{"formula": "CuNb3O8", "sg": "No. 14", "xc": "r²SCAN", "single-axis rms displacement u_rms (Cu, 298 K) [Å]": 0.112, "single-axis rms displacement u_rms (Nb, 298 K) [Å]": 0.069, "single-axis rms displacement u_rms (O, 298 K) [Å]": 0.083}
{"formula": "Mg6HfO8", "sg": "No. 225", "case": "at 300 K", "xc": "r²SCAN", "lattice thermal conductivity κL [W m⁻¹ K⁻¹]": 8.6, "isotope-pure lattice thermal conductivity (LTC) [W m⁻¹ K⁻¹]": 8.7, "phonon thermal conductivity for a grain size of 100 nm [W m⁻¹ K⁻¹]": 5.5, "lattice thermal diffusivity [mm²/s]": 2.9, "volumetric specific heat at constant volume [MJ/(m³ K)]": 3.02, "heat-capacity-weighted anharmonic linewidth-to-frequency ratio in percent": 2.3}